* the gas-phase dissociative ionization e⁻ + Hf(NEt2)3 → Hf(NEt2)2⁺ (rearranged) + NEt2 + 2 e⁻: PBE0-D3(BJ)//ωB97X-D3(BJ) (remark: not checked against measurements) 0 K thermochemical limit for the reaction 8.90 eV
* gas-phase dissociative electron attachment e⁻ + TaEtCl4 → TaCl4 + C2H5⁻: B2GP-PLYP-D3(BJ)//ωB97X-D3(BJ) (remark: not checked against measurements) 0 K thermochemical limit for the reaction 2.66 eV
* gas-phase dissociative ionization e⁻ + AlMe2(OSiH3) → AlMe(OSiH3)⁺ + CH3 + 2 e⁻: ωB97M-V//ωB97X-D3(BJ) (remark: not checked against measurements) 0 K thermochemical limit for the reaction 10.04 eV
* gas-phase ion-pair formation e⁻ + acnac → CH3C(O)CHC(CH3)N⁺ (rearranged) + CH3⁻ + e⁻, parent molecule: the neutral radical of the 4-methylamino-3-penten-2-onato ligand: B2GP-PLYP-D3(BJ)//ωB97X-D3(BJ) (remark: not checked against measurements) 0 K thermochemical limit for the reaction 8.73 eV
* MoClBr2⁻ formation by electron attachment to gas-phase MoClBr3 with loss of a neutral bromine atom: PBE0-D3(BJ)//ωB97X-D3(BJ) (remark: not checked against measurements) 0 K thermochemical limit for the reaction 0.33 eV
* electron-induced dipolar dissociation of gaseous Ti(OH)4 into Ti(OH)3⁺ and OH⁻: PBE0-D3(BJ)//ωB97X-D3(BJ) (remark: not checked against measurements) 0 K thermochemical limit for the reaction 10.15 eV
* CoS⁻ formation by electron attachment to gas-phase CoS2 with loss of a neutral sulfur atom: CCSD(T)//ωB97X-D3(BJ) (remark: not checked against measurements; a ground state's spin is unsure) 0 K thermochemical limit for the reaction 0.81 eV
* reaction HC3N(g) + e⁻ → C2H(g) + CN⁻(g), parent molecule: cyanoacetylene: ωB97M-V//ωB97X-D3(BJ) (remark: not checked against measurements) 0 K thermochemical limit for the reaction 2.71 eV
* the gas-phase ion-pair formation e⁻ + TiCl(OEt) → TiCl⁻ + OEt⁺ (rearranged) + e⁻: CCSD(T)//ωB97X-D3(BJ) (remark: not checked against measurements) 0 K thermochemical limit for the reaction 10.15 eV
* the gas-phase dissociative electron attachment e⁻ + AlHCl → AlCl + H⁻: r2SCAN-D4//ωB97X-D3(BJ) (remark: not checked against measurements) 0 K thermochemical limit for the reaction 1.07 eV
* gas-phase ion-pair formation e⁻ + SiMe3(NHMe) → SiMe3⁻ + NHMe⁺ (rearranged) + e⁻: PBE0-D3(BJ)//ωB97X-D3(BJ) (remark: not checked against measurements) 0 K thermochemical limit for the reaction 9.50 eV
* dissociative electron attachment to gas-phase Ir(C2H4)2 producing Ir(C2H4)⁻ and C2H4: CCSD(T)//ωB97X-D3(BJ) (remark: not checked against measurements; a ground state's spin is unsure) 0 K thermochemical limit for the reaction 1.30 eV